DFT results

RhAg2Zn5 (100) surface [I4/mmm, No. 139], 3.9 Å film / DFT-PBEsol / surface energy: 1.25 J/m2
Si3CGe2 [C2221, No. 20], neutral Va_Ge center (site 2 of 2), 24-atom cell / DFT (LDA) / computed gap between filled and empty levels: 0.000 eV
Fe4Co3 [I4/mmm, No. 139] / EAM (force field) (remark: without LO-TO splitting) / top optical phonon: 285 cm-1
Ba2Mg4Sn3Ge [C222, No. 21], Ag_Mg center (site 3 of 3), 1 in 12 / hybrid DFT (HSE06) / density of states within about 0.4 eV of the Fermi level: 0.256 states/eV per atom
CdGeP2 chalcopyrite, B_Ge center, 1 in 8 / DFT-PBEsol / computed widest gap near the Fermi level: 0.999 eV / computed gap between filled and empty levels: 0.000 eV; vs experiment: undoped CdGeP2 (I-42d): band gap = 1.8 eV (0 K)
BaZnAl3 [I4mm, No. 107], neutral Va_Zn center, 45-atom cell / DFT (r2SCAN) / mean outward shift of the defect site's first shell of neighbours: 0.097 Å / largest shift of a host atom: 0.348 Å
Ba2V2O7 [C2/m], Y substituting for Ba, 16.7% Y / DFT (r2SCAN) / lattice constant a: 7.868 Å / lattice constant b: 9.840 Å / lattice constant c: 4.997 Å / mean distance from the doped site to its 6 nearest neighbours: 2.269 Å / change in volume per atom: -5.554 %
Y5CS5 [C2/m] / SevenNet-0 (machine-learned potential) / shear modulus (Hill average): 39.24 GPa / Young's modulus (Hill average): 100.4 GPa / Poisson's ratio (Hill average): 0.279 / longitudinal speed of sound in a polycrystal: 5.528 km/s / transverse speed of sound in a polycrystal: 3.060 km/s / elastic Debye temperature: 361.0 K